DFT results

Calculations on the band of the Si-H stretch of SiH bonded to two Cl and Ge (one mode per cell) at the reacting site after the step SiH2Cl2(g) → SiHCl2* + H* (at the two atoms of one dimer (bare Si and bare Ge)) on adsorbate-free Si(001)-(2x1) (cell area 2.4 nm²) with DFT-PBEsol (remark: not checked against measurements; the product may have lower forms) yield an IR intensity per cell from the dynamic dipole normal to the surface of 0.7 km/mol.

Calculations on the band of the Si-O stretch of OH bonded to Si (mixed with the bend of OH bonded to Si; motion of the slab's own bonds; 4 modes per cell) at the reacting site before the step O-H* + Si(nPr)(OMe)3 → O-Si(nPr)(OMe)2* + MeOH on low-cristobalite SiO2(101) (single-silanol coverage: 4.9 nm⁻²) (cell area 1.6 nm²) with DFT-PBEsol (remark: not checked against measurements; rough, from few k-points) yield an infrared intensity per cell, sum of the two in-plane polarizations of 620 km/mol.